{"compound": "trigonal Si₃C", "space_group": "P3m1", "system": "phosphorus dopant on a carbon site, site fraction 1/9", "method": "GFN1-xTB (tight binding)", "N(E) within ~0.4 eV of E_F [states/eV per atom]": 0.207}